| formula | case | theory | remark | ionisation energy of occupied level 9, counted from the highest, degenerate levels grouped [eV] | ionisation energy of occupied level 10, counted from the highest, degenerate levels grouped [eV] | ionisation energy of occupied level 11, counted from the highest, degenerate levels grouped [eV] | ionisation energy of occupied level 12, counted from the highest, degenerate levels grouped [eV] | ionisation energy of occupied level 13, counted from the highest, degenerate levels grouped [eV] | ionisation energy of occupied level 14, counted from the highest, degenerate levels grouped [eV] |
|---|---|---|---|---|---|---|---|---|---|
| gaseous CF2ClBr | name: bromochlorodifluoromethane | G0W0@ωB97X-D3(BJ)//ωB97X-D3(BJ) | not checked against measurements | 20.4 | 22.8 | 26.0 | 27.9 | 38.8 | 40.8 |